Simulation summary

PBE run on tetragonal Te2MoO9 (No. 123) finished: V/N = 14 Å³ per atom
MACE-MPA-0 (machine-learned potential) run on tetragonal Pb2SnTiO6 (No. 99) finished: wavenumber of the lowest-lying optical phonon at the Brillouin zone centre (negative if imaginary) = -92.83 cm⁻¹